First-principles data

PtPd [P-6m2]
functional: DFT-HSE06
electronic density of states near the Fermi level (within about 0.2 eV): 1.254 states/eV per atom
mean carrier speed at the Fermi energy: 3.903 10⁵ m/s

HfPt2Ni [P4/mmm]
functional: DFT-r2SCAN
unit-cell edge length a: 3.936 Å
lattice constant c: 3.881 Å
D_calc: 17.33 g/cm^3
avg. NN distance r_NN: 2.764 Å

ScCoSi [P4/nmm], lattice fixed to that of LuCoSi
functional: PET-OMat-S (machine-learned potential)
frequency of the lowest Γ-point optical mode (negative values denote imaginary frequencies): 158.8 cm^-1

Cs4SnPbSb4 [I222]
functional: PET-OMAD-S (machine-learned potential)
formation energy per atom: -0.4 eV atom⁻¹

Ti3MoRh2 [P4/mmm]
functional: WC
electronic density of states near the Fermi level (within about 0.2 eV): 0.693 states/eV per atom

RbFeSe2 [C2/c], (010) in-plane biaxial strain of +1.6%, no out-of-plane cell relaxation
functional: DFT-HSE06
calculated electronic band gap: 2.2 eV

LaAu2AgGa2 [P-3m1]
functional: DFT-PBEsol
remark: without LO-TO splitting
maximum zone-center phonon frequency (no LO-TO splitting): 184 cm^-1

InGa4As5 [R3m]
functional: DFT-HSE06
calculated electronic band gap: 0.8 eV
experiment: Ga0.8In0.2As (alloy, F-43m): band gap = 1.13 eV (film, 300 K, direct; epitaxial single crystal on (100) GaAs, n = 1e17-1e18 cm-3, electroreflectance)